r²SCAN gives Bi5Ir2O12 in C2/m a largest atomic magnetic moment of 0.25 Bohr magnetons, a volume magnetization μ_0M of 0.00 T, an absolute DOS spin polarization at E_F of 0.00 % and a ferromagnetic stabilization energy relative to the lowest competing magnetic order of -6 meV per magnetic atom.